Computed values

formula  space group  method  result
Ba3Co2RuO9  Cm  r2SCAN+U  bulk modulus B 114 GPa
V6Cr2Al  C2/m  r2SCAN meta-GGA  density of states at the Fermi level 0.85 per eV per atom
Ba2LaO6Rh  C2/m, no. 12  r2SCAN meta-GGA  formation energy per atom -2.47 eV/atom
CuFeO6Y2  P21/c, no. 14  r2SCAN+U shifted to the HSE06 gap  calculated excess of the optical onset over the energy gap 0.20 eV; lowest photon energy with direct absorption coefficient α_dir ≥ 10 μm⁻¹ 1.96 eV; 589 nm absorption coefficient due to k-conserving transitions 47 per μm; ideal solar cell efficiency for a 0.5 μm thick absorber with direct absorption only 22.2 %
Li6FeV3(PO4)6  P1  r2SCAN+U  formation energy per atom -2.54 eV/atom
C7H4N2O2  P212121  r2SCAN meta-GGA  non-SOC r2SCAN band gap 2.97 eV
Cs2NaO12Pu3  R-3m, no. 166  HSE06 hybrid DFT  calculated band gap E_g 2.44 eV
Ce2P6Sr3Zr  C2/m, no. 12  r2SCAN+rVV10  volume per atom 25.2 A^3/atom
Br8NaTc2  P-1, no. 2  r2SCAN+rVV10  m_h at 10° to [100] 7.0 m_0; hole effective mass at 8° from [11−1] 37 m_0
GePd9Ti2  P4/mmm, no. 123  r2SCAN meta-GGA  real part ε_1 of the complex permittivity for 633 nm light 2.5; imaginary part of the dielectric function at 633 nm 41
AlFeHfPd  F-43m, no. 216  r2SCAN meta-GGA  mean atoms-in-molecules (AIM) basin volume for Hf 13.1 Å^3; mean atoms-in-molecules (AIM) basin volume for Fe 16.4 Å^3; mean atoms-in-molecules (AIM) basin volume for Pd 21.8 Å^3; mean atoms-in-molecules (AIM) basin volume for Al 9.7 Å^3
CuIrMgZn  Pmmm, no. 47  r2SCAN meta-GGA  imaginary part of the interband dielectric function at 0.5 eV 61; imaginary part of the interband dielectric function at 0.75 eV 39; imaginary part of the interband dielectric function at 1 eV 31; imaginary part of the interband dielectric function at 1.25 eV 23; imaginary part of the interband dielectric function at 1.5 eV 20; imaginary part of the interband dielectric function at 2 eV 15